Simulation summary

formula	space group	system	functional	remark	calculated energy gap [eV]
AgInOSe	Pmm2	at 2 GPa	PBEsol+D3(BJ)	-	0.00
ordered Sn0.5Si0.5O2	Cmmm	constrained to the GeSiO4 lattice	B3LYP	-	6.33
Cu3CsS2	P-3m1	-	WC	-	1.56
ordered Sn0.2Si0.3Ge0.5	I-4m2	+3% biaxial (100) strain at constant perpendicular cell length	HSEsol	doubtful: the step to a band edge, which was taken from another method's bands, may not hold here	0.27